* Hf3WC4 [#166], single copper impurity atom: r2SCAN heat of solution of Cu 3.05 eV, heat of solution of Cu at saturation 3.05 eV, change of volume by one atom of Cu 10.5 Å³, excess of the heat at saturation over that from the element 0.00 eV
* Ta5CN4 [P-6m2], dilute Cu solute: r2SCAN heat of solution of Cu 1.79 eV, heat of solution of Cu at saturation 1.79 eV, change of volume by one atom of Cu -1.5 Å³, excess of the heat at saturation over that from the element 0.00 eV
* Hf2TaWC4 [P63/mmc], dilute Cu solute: r2SCAN heat of solution of Cu 2.88 eV, heat of solution of Cu at saturation 2.88 eV, change of volume by one atom of Cu -1.7 Å³, excess of the heat at saturation over that from the element 0.00 eV
* TaMnCo2 [#225], single copper impurity atom: r2SCAN heat of solution of Cu 0.39 eV, heat of solution of Cu at saturation 0.39 eV, change of volume by one atom of Cu -3.7 Å³, excess of the heat at saturation over that from the element 0.00 eV
* Zr5C4N [#87], single copper impurity atom: r2SCAN heat of solution of Cu 1.86 eV, heat of solution of Cu at saturation 1.95 eV, change of volume by one atom of Cu 8.9 Å³, excess of the heat at saturation over that from the element 0.09 eV
* Hf4C3N [Pm-3m], dilute Cu solute: r2SCAN heat of solution of Cu 2.05 eV, heat of solution of Cu at saturation 2.17 eV, change of volume by one atom of Cu 8.8 Å³, excess of the heat at saturation over that from the element 0.13 eV
* HfW7 [#12], single copper impurity atom: r2SCAN heat of solution of Cu 1.22 eV, heat of solution of Cu at saturation 1.29 eV, change of volume by one atom of Cu -6.1 Å³, excess of the heat at saturation over that from the element 0.07 eV
* ThCoC [#131], single copper impurity atom: r2SCAN heat of solution of Cu 0.40 eV, heat of solution of Cu at saturation 0.47 eV, change of volume by one atom of Cu 2.2 Å³, excess of the heat at saturation over that from the element 0.07 eV